DFT results

α-quartz SiO2 in P3_221, substitutional rhenium impurity at the silicon site (ReSi), spin-1/2 center with charge 0 and roughly C2 symmetry by PBEsol on HSE06 geometries -> total spin population on the O atoms 0.28 electrons, total spin population on the Re atoms 0.69 electrons, total spin population on the Si atoms 0.03 electrons
monoclinic ZrO2 in P2_1/c, oxygen vacancy paired with a substitutional scandium impurity at the zirconium site (VO–ScZr), +2 charge state, spin-1/2, at the O site with 3 Zr neighbors at an average distance of 2.09 Å, near-C1 symmetry by HSE -> total spin population on the O atoms 1.03 electrons, total spin population on the Sc atoms -0.01 electrons, total spin population on the Zr atoms -0.02 electrons